Compound, Space group, Method, ΔHf [eV atom⁻¹]
trigonal W2CrRbO8, P-3m1, r2SCAN+U, -2.3
RbKMg2As2, P4mm, r2SCAN+rVV10, -0.8
orthorhombic Ba6Si2Sb, Immm, DFT-r2SCAN, -0.6
tetragonal C8H24O4P2S, P42/nmc, r2SCAN+rVV10, -0.4
orthorhombic Ag2LiBrCl2, Cmc21, r2SCAN+rVV10, -1.0
LaMg2Pd2Sn2, R-3m, DFT-r2SCAN, -0.7
rhombohedral NpU3Na4N8, R-3m, DFT-r2SCAN, -1.2
orthorhombic Ca4N4Se, Pnma, DFT-r2SCAN, -1.1